DFT results

formula, space group, system, functional, remark, result
Ca₂Pd₄AgSb₃, P-4m2, "In substitutional on Pd (site 1 of 3), with 25% indium", vdW-DF, -, density of states within about 0.4 eV of the Fermi level 0.383 states/eV per atom
Pt₃SSe₃Te₂, P1, -, DFT-PBEsol, -, density of states within about 0.4 eV of the Fermi level 0.327 states/eV per atom
CaCu₂O₃, Pmmn, "Ag substitutional on Cu, substituted fraction x = 1/16", DFT-PBEsol, "doubtful: the cells may differ in a second way, such as a distortion that only some of them made, so their differences needn't come from the stated change", density of states within about 0.4 eV of the Fermi level 0.250 states/eV per atom
In₂Al, Fddd, "neutral Al self-interstitial, 36-atom simulation cell", DFT-HSE06, -, density of states within about 0.4 eV of the Fermi level 0.382 states/eV per atom
Hf₃Co₂Ni₄Si₆, C2/m, "neutral antisite Si on the Co sublattice, 45-atom simulation cell", DFT-PBEsol, -, density of states within about 0.4 eV of the Fermi level 0.563 states/eV per atom; spin polarisation near the Fermi level -3.38 %; net spin moment of the cell 1.935 μB; largest spin moment on one atom 0.280 μB
SrLaAg₂Ge₂, P-3m1, "neutral Sr-site vacancy, 24-atom simulation cell", DFT-r2SCAN, -, density of states within about 0.4 eV of the Fermi level 0.686 states/eV per atom
SrPtAl₆, P4/mmm, "neutral Al-site vacancy (5-fold site), 32-atom simulation cell", DFT-HSE06, -, density of states within about 0.4 eV of the Fermi level 0.274 states/eV per atom
Fe3RuCoNi2, Amm2, -, DFT-PBEsol, -, density of states within about 0.4 eV of the Fermi level 1.250 states/eV per atom; spin polarisation near the Fermi level -21.15 %; largest spin moment on one atom 2.653 μB
BaAu₂Sn, P6₃/mmc, -, HISS, -, density of states within about 0.4 eV of the Fermi level 0.350 states/eV per atom
La₂AgCu₄Ge₃, P-4m2, -, HSEsol, -, density of states within about 0.4 eV of the Fermi level 0.320 states/eV per atom
Cr, Pm-3n, "Sb substituting for Cr (14-fold site), 1 in 32", r2SCAN+SOC, -, density of states within about 0.4 eV of the Fermi level 0.757 states/eV per atom
ordered Hf₀.₇₅Zr₀.₂₅Se₀.₇₅Te₁.₂₅, P3m1, -, optB88-vdW, -, density of states within about 0.4 eV of the Fermi level 0.202 states/eV per atom
Mo₆CdS₈, R-3, "O substitutional on S (next to 1 Cd and 3 Mo), substituted fraction x = 1/16", DFT-HSE06, -, density of states within about 0.4 eV of the Fermi level 0.463 states/eV per atom
ScZnGaAl, Pmmm, -, DFT-PBEsol, -, density of states within about 0.4 eV of the Fermi level 0.319 states/eV per atom
Ti₂In₅, P4/mbm, "Ru substitutional on In (site 2 of 2), substituted fraction x = 1/20", DFT-r2SCAN, -, density of states within about 0.4 eV of the Fermi level 0.646 states/eV per atom
Sr₂RuRhO₆, R-3, "Na substitutional on Sr, substituted fraction x = 1/6", DFT-r2SCAN, -, density of states within about 0.4 eV of the Fermi level 0.392 states/eV per atom; spin polarisation near the Fermi level -5.99 %; net spin moment of the cell 9.762 μB; largest spin moment on one atom 1.814 μB